First-principles data

Task: estimate the TASK result for O vacancy near the amorphous SiO₂/amorphous InGaZnO₄ interface (distance from interface 1 into the amorphous InGaZnO₄: 6.4 Å) (remark: one site in one model; shallow levels aren't counted; a nearby site is lower; a lower state of another sort isn't counted; a lower structure may be missing).
Answer: equilibrium charge state for EF = E_VBM of a-InGaZnO₄ 2 e and stable charge state at the CBM of amorphous InGaZnO₄ 0.00 e